Simulation summary

formula	space group	system	theory	remark	result	experimental value
NbTiSiGe	Pmmm	-	PBE	-	near-Fermi-level density of states (DOS, window half-width ≈ 0.2 eV) 0.511 states/eV per atom	-
rhombohedral Mn4Ni3O12Zn	R-3, No. 148	-	PBE+U	-	lattice constant a 10.30 Å; unit-cell edge length c 6.314 Å	-
Ba2HfZrO6	P4/mmm	+2.25% uniaxial strain along [001]	PBE	-	strain energy 5.831 meV atom⁻¹; stress along the uniaxial loading direction (positive for tension) 5.247 GPa	-
monoclinic NbO8TiV2	Pm, No. 6	-	PBEsol	-	E_form -2.62 eV per atom	-
monoclinic Ag7AuInSn	Pm, No. 6	-0.8% uniaxial strain along [001]	r2SCAN	-	longest In–X distance (X = first-shell neighbor) 3.165 Å; strain averaged over the two transverse directions 0.338 %	-
CaZn2As2	P-3m1	-	PBE	-	calculated lowest direct bandgap 0.389 eV	-
rhombohedral Au2Li4PbSn	R3m, No. 160	-	PET-OMAD-S (machine-learned potential)	-	lowest zone-center optical phonon frequency (negative if imaginary) 34.82 cm-1	-
rhombohedral NiW	R-3m, No. 166	-	SevenNet-l3i5 (machine-learned potential)	doubtful: the cell is unstable against strain in DFT	incompressibility 272 GPa	-
monoclinic Ge4SSeTe2	Pm, No. 6	+1.12% shear strain between [100] and [010]	PBE	doubtful: the gap is so narrow that the bands may be inverted	average electron effective mass 0.31 m₀	-
trigonal BP2Sb	P3m1, No. 156	-	PBE	-	E_form 0.22 eV per atom	-
CsLiSO	P3m1	-	PBEsol	-	mean atomic volume 24.6 Å^3/atom	-
cubic O3SrTi	-	started as Pm-3m	LDA	-	ρ 5.291 g/cm3; nearest-neighbor distance averaged over all atoms 2.091 Å; lattice constant a 3.862 Å; shortest interatomic distance involving Ti 1.931 Å	density = 5.13 g/cm³ (isometric, single crystal), a = 3.905 Å (perovskite, 298 K, cubic or pseudocubic cell)
trigonal BiGe2InSe5	P3m1, No. 156	-	HSE06	-	calculated VBM–CBM gap 0.00 eV	-
orthorhombic HfO5W	Pmn2_1, No. 31	-0.5% uniaxial strain along [100]	PBEsol	-	mean atomic volume 14.1 Å^3/atom	-
InGa2AlO6	R3	-	PBE	-	ρ 6.009 g/cm3; nearest-neighbor distance averaged over all atoms 1.953 Å; lattice constant a 5.143 Å; unit-cell edge length c 13.65 Å; In-site bond length averaged over the 6 nearest neighbours 2.198 Å	-
1T-Se2Ti	P-3m1, No. 164	-0.8% biaxial strain in the (0001) plane	r2SCAN+rVV10	without LO-TO splitting	ω_max(Γ) 310 cm-1	-
SrAl2TiO6	R32	at 2.5 GPa	PBEsol	-	mean atomic volume 9.8 Å^3/atom	-
Cs3NbO8	I-42m	-	MACE-MPA-0 (machine-learned potential)	-	incompressibility 31 GPa	-
ZrC	P63mc	-	PET-MAD-S 1.6 (machine-learned potential)	-	E_form -0.46 eV per atom	ZrC (Fm-3m): formation enthalpy = -188 kJ/mol (298 K)
SeSn	-	two-dimensional (2D) nanosheet, -2% biaxial strain in its plane	PBEsol	-	nearest-neighbor distance averaged over all atoms 2.697 Å; out-of-plane distance between the outermost atoms 2.770 Å; shortest Sn nearest-neighbour distance 2.697 Å; longest Sn–X distance (X = first-shell neighbor) 2.935 Å	-
monoclinic S3Sb2Sc2Te3	C2/m, No. 12	-	LDA	doubtful: the gap is so narrow that the bands may be crossed or inverted	calculated VBM–CBM gap 0.09 eV	-
hexagonal As3LiMg4	P-6m2, No. 187	-	PET-OMAD-S (machine-learned potential)	-	mean atomic volume 21.2 Å^3/atom	-
monoclinic Al2B2GaN5	Cm, No. 8	+2% uniaxial strain along [001], other dimensions held	LDA	doubtful	harmonic mean of the directional hole effective masses 0.803 m₀	-
LiGaTe2	-	sheet	PW91	doubtful	near-Fermi-level density of states (DOS, window half-width ≈ 0.2 eV) 0.296 states/eV per atom	-